| Formula | System | Method | Remark | Final-state component of the Zn 2p3/2 CLS (referenced to the substrate line) [eV] |
|---|---|---|---|---|
| hydroxylated (0001) surface of wurtzite ZnO with 5.6 bridging OH groups per nm² | surface Zn atom (bonded to 3 O, and to O of the adsorbate; 1.4 Å below the adsorbate-free surface's top heavy atom) beside the adsorbed product of the step O-InEt2* + H2O → O-InEt(OH)* + C2H6 (earlier: InEt3 binds at O-H and loses Et as C2H6), coverage 0.92 × 10¹⁴ cm⁻² | r²SCAN ΔSCF on r²SCAN+rVV10 geometries | its lab check passed, but had no case like this; the slab has an unscreened polarization field; the product may have lower forms | 0.15 |